Simulation summary

bare Mo(110) surface, ordered monolayer of the carboxylic acid C19H38O2 (R-COOH → RCOO* + ½ H2, R = octadecyl), 1-molecule cell, 3.58 molecules/nm² by BEEF-vdW on rev-vdW-DF2 geometries (remark: not checked against measurements) -> work function of the unfunctionalized surface 4.79 eV
bare Au(111) surface, ordered monolayer of the alkyne C20H38 (R-C≡CH → RCC* + ½ H2, R = octadecyl), 2-molecule cell, 3.92 molecules/nm² by optB88-vdW on rev-vdW-DF2 geometries (remark: not checked against measurements; noisy by about 0.05 eV; without the herringbone reconstruction) -> work function of the unfunctionalized surface 5.51 eV
bare Cu(111) surface, ordered monolayer of the alkyne C6H10 (R-C≡CH → RCC* + ½ H2, R = butyl), 1-molecule cell, 4.55 molecules/nm² by optB88-vdW on rev-vdW-DF2 geometries (remark: not checked against measurements; noisy by about 0.05 eV) -> work function of the unfunctionalized surface 5.07 eV
bare W(110) surface, ordered monolayer of the sulfonic acid C8H18O3S (R-SO3H → RSO3* + ½ H2, R = octyl), 1-molecule cell, 4.72 molecules/nm² by optB88-vdW on rev-vdW-DF2 geometries (remark: not checked against measurements; noisy by about 0.05 eV) -> work function of the unfunctionalized surface 5.07 eV
bare Ta(110) surface, ordered monolayer of the carboxylic acid C19H38O2 (R-COOH → RCOO* + ½ H2, R = octadecyl), 1-molecule cell, 4.35 molecules/nm² by optB88-vdW on rev-vdW-DF2 geometries (remark: not checked against measurements; noisy by about 0.05 eV) -> work function of the unfunctionalized surface 4.99 eV
bare Ag(111) surface, ordered monolayer of the thiol C8H18S (R-SH → RS* + ½ H2, R = octyl), 2-molecule cell, 5.56 molecules/nm² by BEEF-vdW on rev-vdW-DF2 geometries (remark: not checked against measurements) -> work function of the unfunctionalized surface 4.65 eV
bare Co(0001), ordered monolayer of the thiol C2H6S (R-SH → RS* + ½ H2, R = ethyl), 5.44 molecules per nm², 2 per cell by optB88-vdW on rev-vdW-DF2 geometries (remark: not checked against measurements; noisy by about 0.05 eV) -> work function of the unfunctionalized surface 5.22 eV
bare Ru(0001) surface, ordered monolayer of the alcohol C8H18O (R-OH → RO* + ½ H2, R = octyl), 1-molecule cell, 5.29 molecules/nm² by optB88-vdW on rev-vdW-DF2 geometries (remark: not checked against measurements; noisy by about 0.05 eV) -> work function of the unfunctionalized surface 5.32 eV
bare Ir(111) surface, ordered monolayer of the thiol C12H26S (R-SH → RS* + ½ H2, R = dodecyl), 1-molecule cell, 5.24 molecules/nm² by optB88-vdW on rev-vdW-DF2 geometries (remark: not checked against measurements; noisy by about 0.05 eV) -> work function of the unfunctionalized surface 5.77 eV
bare TiN(100) surface, ordered monolayer of the carboxylic acid C9H18O2 (R-COOH → RCOO* + ½ H2, R = octyl), 1-molecule cell, 3.74 molecules/nm² by optB88-vdW on rev-vdW-DF2 geometries (remark: not checked against measurements; noisy by about 0.05 eV) -> work function of the unfunctionalized surface 3.20 eV